Calculated properties

- U3O8 [Cmmm], (100) surface, 10.4 Å film: HSE06 (remark: doubtful: it includes the strain energy of another functional's geometry) surface energy σ 0.6 J/m²
- In5As2Sb3 [Cm], (010) surface, 4.5 Å film: r2SCAN surface energy σ 0.4 J/m²